Simulation summary

According to r²SCAN+SOC, Sb$_\text{Ge}$ (site 6 of 8) in SnGe$_2$ (space group Cm, no. 8) (sublattice concentration 1/24) (remark: doubtful: it includes the strain energy of another functional's geometry) has a ΔE$_{sub}$ of 0.52 eV. At the GGA-PBEsol level, the (010) face of Mn$_2$Fe$_3$Al$_3$ (space group Immm, no. 71) (slab thickness = 9.9 Å) (remark: doubtful) shows a ⟨d$_{NN}$⟩ of 2.358 Å, a film thickness measured between the outermost atomic centers of 8.210 Å and a minimum distance between any two atoms of 2.255 Å. According to r2SCAN meta-GGA, Ar$_\text{i}^{×}$ in RbGeO$_6$I (space group P312, no. 149) (27 atoms per supercell, pure elements as reference) has a formation energy of 1.09 eV. At the HSE06 hybrid DFT level, C$_\text{i}^{×}$ in TiVW$_4$N$_6$ (space group Pm, no. 6) (24-atom supercell) shows a DOS near E$_F$ (about ±0.4 eV) of 0.281 states/eV per atom. According to r2SCAN meta-GGA, YAgTe$_2$ (space group P$\bar{4}$2$_1$m, no. 113) has a VRH shear modulus G of 22.09 GPa, an aggregate Young's modulus Y (VRH) of 56.99 GPa, an elastic stiffness constant C$_{11}$ of 66.76 GPa, an elastic stiffness constant C$_{12}$ of 33.10 GPa, an elastic stiffness constant C$_{13}$ of 36.34 GPa and an elastic stiffness constant C$_{33}$ of 62.29 GPa. At the OFR2 level, MoSeTe (space group Pnnm, no. 58) shows a CBM effective mass of 0.51 mₑ. According to HSE06 hybrid DFT, FeIrPt6 (space group I4/mmm) (remark: doubtful: it includes the strain energy of another functional's geometry) has a heat of formation of -0.24 eV per atom. According to GAM, the (110) surface of MgCd2Te3 (space group Cmc21) (4.5 Å film) has a conduction band minimum below the vacuum level of 3.25 eV. At the GGA-PBEsol level, a (110)-cut slab of Zr$_4$NS (thickness ≈ 8 Å, indexed as {100} in the underlying tetragonal cell, O substituted for the outermost S) shows a theoretical band gap of 0.00 eV. At the r²SCAN+D3(BJ)-ATM+SOC level, the (001) surface of Mg2Y (space group I41/amd) (20.6 Å film) shows a work function φ of 3.01 eV. According to r2SCAN meta-GGA, Si$_2$GeSn (space group P2/m, no. 10) has an a-axis length of 7.072 Å, a cell length b of 4.079 Å, a c-axis length of 7.111 Å, a crystal density of 4.251 g/cc, a ⟨d$_{NN}$⟩ of 2.459 Å and a β angle of the conventional unit cell of 109.5 degrees. At the r²SCAN+rVV10+SOC level, Hf substituting for Ti (3-fold site) in Ti2W2C3 (space group R3m) (1 in 8) (remark: doubtful: it includes the strain energy of another functional's geometry) shows a ΔE$_{sub}$ of 0.18 eV. According to GGA-PBEsol, La$_\text{i}^{×}$ in La$_2$Au$_3$Al$_4$Si$_2$ (space group Cmmm, no. 65) (33-atom supercell) has a DOS near E$_F$ (about ±0.4 eV) of 0.335 states/eV per atom. At the r2SCAN meta-GGA level, the (100) surface of V8Cr (space group I4/mmm) (17.7 Å film) shows a ⟨d$_{NN}$⟩ of 2.504 Å, a film thickness measured between the outermost atomic centers of 16.02 Å and a minimum distance between any two atoms of 2.406 Å. At the HSE06 hybrid DFT level, Nb$_\text{Cu}$ in triclinic copper(II) tungstate (sublattice concentration 1/4) (remark: not the ground state) shows a total spin moment m$_s$ of the cell of 0.000 μB and a largest single-site spin moment (m$_{max}$) of 0.000 μB. According to SevenNet-0 (machine-learned potential), GdGa$_3$O$_6$ (space group C2/m, no. 12) has a heat of formation of -2.24 eV per atom.